DFT results

Task: estimate the r²SCAN result for Ir2ZnZr3 (P4/mmm, tetragonal).
Answer: permittivity at 633 nm (ε1) -5.2 and permittivity at 633 nm (ε2) 21

Task: estimate the r²SCAN result for MgSn3 (P6_3/mmc, hexagonal).
Answer: permittivity at 633 nm (ε1) -42 and permittivity at 633 nm (ε2) 29

Task: estimate the r²SCAN result for AlGa2Pt4Y (R-3m, rhombohedral).
Answer: permittivity at 633 nm (ε1) -8.8 and permittivity at 633 nm (ε2) 19

Q: What does r²SCAN give for CaPSc (I4/mmm, tetragonal)?
A: The permittivity at 633 nm (ε1) is 5.9 and the permittivity at 633 nm (ε2) is 4.6.

Task: estimate the r²SCAN result for Ag4Au4Sn (I4/mmm, tetragonal).
Answer: permittivity at 633 nm (ε1) -17 and permittivity at 633 nm (ε2) 9.2

Task: estimate the r²SCAN result for AuCu2PtZn4 (Pmm2, orthorhombic).
Answer: permittivity at 633 nm (ε1) -15 and permittivity at 633 nm (ε2) 8.0

Task: estimate the r²SCAN result for Al5CaPd2 (Immm, orthorhombic).
Answer: permittivity at 633 nm (ε1) -5.3 and permittivity at 633 nm (ε2) 18

Task: estimate the r²SCAN result for Cu2PdTi (Pmmn, orthorhombic).
Answer: permittivity at 633 nm (ε1) 3.0 and permittivity at 633 nm (ε2) 23

Task: estimate the r²SCAN result for CoNiZr6 (Amm2, orthorhombic).
Answer: permittivity at 633 nm (ε1) -2.7 and permittivity at 633 nm (ε2) 26

Task: estimate the r²SCAN result for Ge3Ni4RhY2 (P-4m2, tetragonal).
Answer: permittivity at 633 nm (ε1) -4.8 and permittivity at 633 nm (ε2) 18

Task: estimate the r²SCAN result for GaSn (Pmmn).
Answer: permittivity at 633 nm (ε1) -39 and permittivity at 633 nm (ε2) 37

Q: What does r²SCAN give for Ag3Sn (Pmm2)?
A: The permittivity at 633 nm (ε1) is -14 and the permittivity at 633 nm (ε2) is 18.

Q: What does r²SCAN give for DyPdGa2 (Cmcm)?
A: The permittivity at 633 nm (ε1) is -1.4 and the permittivity at 633 nm (ε2) is 18.

Task: estimate the r²SCAN result for Au6GeZn (I4/mmm, tetragonal).
Answer: permittivity at 633 nm (ε1) -15 and permittivity at 633 nm (ε2) 13

Task: estimate the r²SCAN result for AgPdPt2 (R-3m, rhombohedral).
Answer: permittivity at 633 nm (ε1) -14 and permittivity at 633 nm (ε2) 18

Task: estimate the r2SCAN+U result for Ac4Co3NaO12 (Im-3, cubic).
Answer: permittivity at 633 nm (ε1) 4.2 and permittivity at 633 nm (ε2) 2.0

Q: What does r²SCAN give for ScRuRhSi (F-43m)?
A: The permittivity at 633 nm (ε1) is 8.7 and the permittivity at 633 nm (ε2) is 22.

Q: What does r²SCAN give for Y6PdSe5 (C2/m)?
A: The permittivity at 633 nm (ε1) is -4.2 and the permittivity at 633 nm (ε2) is 7.3.

Task: estimate the r²SCAN result for Pd6Pt2W (C2/m, monoclinic).
Answer: permittivity at 633 nm (ε1) -13 and permittivity at 633 nm (ε2) 38

Task: estimate the r²SCAN result for CoMnTi4 (P4/mmm, tetragonal).
Answer: permittivity at 633 nm (ε1) 0.56 and permittivity at 633 nm (ε2) 24

Q: What does r²SCAN give for NbMnCo (Imma)?
A: The permittivity at 633 nm (ε1) is 2.7 and the permittivity at 633 nm (ε2) is 31.

Q: What does r²SCAN give for PdSiSb (P21/c)?
A: The permittivity at 633 nm (ε1) is 17 and the permittivity at 633 nm (ε2) is 35.

Task: estimate the r²SCAN result for Au4PdZn (C2/m, monoclinic).
Answer: permittivity at 633 nm (ε1) -8.6 and permittivity at 633 nm (ε2) 11

Q: What does r²SCAN give for La2Rh3CuSi4 (P-4m2)?
A: The permittivity at 633 nm (ε1) is -4.4 and the permittivity at 633 nm (ε2) is 12.